First-principles data

Fm-3m Au(110) on I-42d AgInS2(110)
functional: r2SCAN+rVV10
remark: this method failed a lab check: work of separation
ideal work of separation: 1.20 J m-2

Ba3ReN4F (space group Pnma, no. 62), treated as non-magnetic
functional: r2SCAN+rVV10
calculated electronic band gap: 2.65 eV

ScAs(100) [Fm-3m]/ZnO(11-20) [P63mc] interface
functional: r2SCAN+rVV10
remark: this method failed a lab check: work of separation
ideal work of separation: 2.34 J m-2

GaAl5O9 (space group P-3)
functional: r2SCAN
remark: the crystal is unstable
reaction exothermicity with solid nickel: 0.02 eV per Ni atom